crystal, case, method, result
gaseous TiH2Cl2, name: dichlorodihydridotitanium, ωB97M-V//ωB97X-D3(BJ), H 1s character of the vertically ionized orbital 55 %; Ti 3d character of the vertically ionized orbital 40 %; RMS radius of the vertically ionized orbital 1.4 Å
gaseous Ti(O)H2, name: dihydridooxotitanium, ωB97M-V//ωB97X-D3(BJ), H 1s character of the vertically ionized orbital 68 %; Ti 3d character of the vertically ionized orbital 23 %; O 2p character of the vertically ionized orbital 5 %; RMS radius of the vertically ionized orbital 1.6 Å
gaseous V(O)H3, name: trihydridooxovanadium, ωB97M-V//ωB97X-D3(BJ), H 1s character of the vertically ionized orbital 58 %; V 3d character of the vertically ionized orbital 37 %; RMS radius of the vertically ionized orbital 1.4 Å
gaseous AlH3(CO), name: carbonyltrihydridoaluminium, ωB97M-V//ωB97X-D3(BJ), H 1s character of the vertically ionized orbital 69 %; Al 3p character of the vertically ionized orbital 25 %; contribution from outside the free atoms' occupied shells to the orbital emptied by vertical ionisation 4 %; RMS radius of the vertically ionized orbital 1.7 Å
gaseous GaH3(AsH3), name: (arsine)trihydridogallium, ωB97M-V//ωB97X-D3(BJ), H 1s character of the vertically ionized orbital 66 %; Ga 4p character of the vertically ionized orbital 27 %; contribution from outside the free atoms' occupied shells to the orbital emptied by vertical ionisation 4 %; RMS radius of the vertically ionized orbital 1.7 Å
gaseous LiH, name: lithium hydride, ωB97M-V//ωB97X-D3(BJ), H 1s character of the vertically ionized orbital 77 %; Li 2s character of the vertically ionized orbital 20 %; RMS radius of the vertically ionized orbital 1.3 Å
gaseous AgH, name: silver monohydride, ωB97M-V//ωB97X-D3(BJ), H 1s character of the vertically ionized orbital 45 %; Ag 5s character of the vertically ionized orbital 37 %; Ag 4d character of the vertically ionized orbital 14 %; RMS radius of the vertically ionized orbital 1.5 Å